compound; case; functional; result
the transition state of the gas-phase protolysis Al(CH3)3 + CH3SH → Al(CH3S)(CH3)2 + CH4; singlet path; ωB97X-D3(BJ); "abs(ν_imag) 1156 cm⁻¹; bond length d_Al–H of the additional bond between the two reacting species 1.84 Å; Al-H Mayer bond order (extra bond between the reactants) 0.14; overall charge on the first reactant's atoms by Hirshfeld (stockholder) partitioning -0.07 e"
transition state 1 of the InF2(H2O)-OIn(OH)2(H2O) + HF2⁻ reaction in water (In–O scission, cluster model of In2O3); "3 further explicit waters, etchant at 1 mol/L, a path on which the metal first binds the new group; at this point: In-F forms"; B3LYP-D4/C-PCM; "magnitude of the unstable-mode frequency 105 cm⁻¹; bond-forming In–F distance 2.541 Å"
TS of the ligand exchange HfF4(g) + SiCl4(g) → HfClF3(g) + SiCl3F(g); on the singlet potential energy surface; ωB97X-D3(BJ); "abs(ν_imag) 62 cm⁻¹; bond length d_Hf–Cl of the additional bond between the two reacting species 2.80 Å; Hf-Cl Mayer bond order (extra bond between the reactants) 0.28; overall charge on the first reactant's atoms by Hirshfeld (stockholder) partitioning -0.12 e"
the transition state of the gas-phase ligand exchange Pt(CH3)2(CO)2 + SiH3N(CH3)2 → Pt(N(CH3)2)(CH3)(CO)2 + SiH3CH3; singlet path; ωB97X-D3(BJ); "abs(ν_imag) 305 cm⁻¹; overall charge on the first reactant's atoms by Hirshfeld (stockholder) partitioning 0.12 e"
the transition state of the gas-phase oxidative addition RhH(CO)3 + CH3CH2I → RhH(C2H5)I(CO)3; singlet path; ωB97X-D3(BJ); "abs(ν_imag) 476 cm⁻¹; overall charge on the first reactant's atoms by Hirshfeld (stockholder) partitioning 0.02 e"
TS of the ligand exchange MoO2Cl2(g) + Ga(CH3)3(g) → MoO2(CH3)Cl(g) + Ga(CH3)2Cl(g); on the singlet potential energy surface; ωB97X-D3(BJ); "abs(ν_imag) 109 cm⁻¹; bond length d_O–Ga of the additional bond between the two reacting species 2.21 Å; O-Ga Mayer bond order (extra bond between the reactants) 0.18; overall charge on the first reactant's atoms by Hirshfeld (stockholder) partitioning 0.06 e"
the transition state of the gas-phase abstraction Ta(CH3)3Cl2 + OH → Ta(CH2)(CH3)2Cl2 + H2O; doublet path; ωB97X-D3(BJ); "abs(ν_imag) 1380 cm⁻¹; bond length d_Ta–O of the additional bond between the two reacting species 2.17 Å; Ta-O Mayer bond order (extra bond between the reactants) 0.60; overall charge on the first reactant's atoms by Hirshfeld (stockholder) partitioning 0.11 e; net spin population (α − β) on the first reactant moiety 0.92"